Calculated properties

When BiHgO2Cl in P4/nmm, #129 is calculated with optB86b-vdW, the net magnetic moment is 0.0 μB/atom. When Ca2MnReO6 in R3 is calculated with r²SCAN, the net magnetic moment is 0.0 μB/atom. We ran r²SCAN on CaRuAl2 in Cmcm, #63 and found that its net magnetic moment is 0.0 μB/atom. We ran r²SCAN+U on 9R-CsCoF3 and found that its net magnetic moment is 0.0 μB/atom. When LiFeCr4Se8 in F-43m, #216 is calculated with r²SCAN, the net magnetic moment is 0.5 μB/atom. When Ho4OsCu3 in Cm, #8 is calculated with r²SCAN (remark: 4f moments left out), the net magnetic moment is 0.0 μB/atom. We ran r²SCAN on Ti6Ga2Al in P6_3/mmc, #194 and found that its net magnetic moment is 0.0 μB/atom. When Bi2Se3 in R-3c, #167 is calculated with r²SCAN, the net magnetic moment is 0.0 μB/atom. When ZrSiTe in P4/nmm, #129 is calculated with rev-vdW-DF2, the net magnetic moment is 0.0 μB/atom. When MnIn2 in P4/mmm, #123 is calculated with r²SCAN, the net magnetic moment is 0.0 μB/atom. We ran r²SCAN+rVV10 on Na2PdBr6 in I4/m, #87 and found that its net magnetic moment is 0.0 μB/atom. We ran r²SCAN on VCo3B2 in P6/mmm, #191 and found that its net magnetic moment is 0.1 μB/atom. We ran r²SCAN on TlBiF6 in Pmn2_1, #31 and found that its net magnetic moment is 0.0 μB/atom. When Ba2BiNiO6 in R-3m is calculated with r²SCAN+U, the net magnetic moment is 0.0 μB/atom. We ran HSEsol on Cs2MgBr4 in I4/mmm, #139 and found that its net magnetic moment is 0.0 μB/atom. We ran r²SCAN on Ba4Mn3NbO12 in R-3m, #166 and found that its net magnetic moment is 0.5 μB/atom. We ran r²SCAN+rVV10 on AgY2CuTe4 in P3m1, #156 and found that its net magnetic moment is 0.0 μB/atom. We ran r²SCAN+U+rVV10 on Cr2TaO6 in P2_1, #4 and found that its net magnetic moment is 0.6 μB/atom. We ran GGA-PBEsol on PmMgAg2 in Fm-3m, #225 (remark: 4f moments left out) and found that its net magnetic moment is 0.0 μB/atom. We ran r²SCAN on KCdI3 in Pnma, #62 and found that its net magnetic moment is 0.0 μB/atom. We ran r²SCAN+U on MgFeV2O8 in P-1, #2 and found that its net magnetic moment is 0.0 μB/atom. When EuNb2B6 in P6/mmm, #191 is calculated with r²SCAN, the net magnetic moment is 0.0 μB/atom. When LuIr2P2 in I4/mmm, #139 is calculated with r²SCAN, the net magnetic moment is 0.0 μB/atom. We ran rev-vdW-DF2 on Pd2TaS4 in P4/mmm, #123 and found that its net magnetic moment is 0.0 μB/atom. When Mg(BH4)2 in P-4n2 is calculated with r²SCAN+rVV10, the net magnetic moment is 0.0 μB/atom. We ran r²SCAN on NaGaH4 in P3_121, #152 and found that its net magnetic moment is 0.0 μB/atom. We ran r²SCAN+U on Li2CrCl4 in C2/m, #12 and found that its net magnetic moment is 0.0 μB/atom. When Na3VO4 in P-43n, #218 is calculated with r²SCAN, the net magnetic moment is 0.0 μB/atom. We ran HSEsol on Tl3AsSe3 in R3m and found that its net magnetic moment is 0.0 μB/atom. We ran r²SCAN+rVV10 on CsFeSe2 in I-4m2, #119 and found that its net magnetic moment is 0.0 μB/atom. When YOBr in P4/nmm is calculated with GGA-PBE, the net magnetic moment is 0.0 μB/atom. We ran r²SCAN+rVV10 on CdC6I2 in P63mc and found that its net magnetic moment is 0.0 μB/atom.